First-principles data

At the GW (G0W0@PBE) level, ordered Ba0.5Ca0.5TiO3 (space group #25) shows a computed min. direct gap of 4.193 eV.